At the PET-OMAD-S (machine-learned potential) level, fluorite-type silicon(IV) oxide shows a structural energy difference relative to the P41212 form of 1126 meV/atom.